Calculated properties

With r2SCAN+rVV10, we obtain for In-doped antipolar orthorhombic Pbca ZrO$_2$ with 6.25% In on the cation sites and 1.56% charge-compensating O vacancies on the O sites (coherent with the (111) plane of the polar phase at 0% biaxial strain, in its own most stable orientation, one SQS supercell (Zr$_{30}$In$_2$O$_{63}$)) a mean Bader charge of In of 2.01 e, a mean Bader charge of Zr of 2.69 e and a mean Bader charge of O of -1.34 e.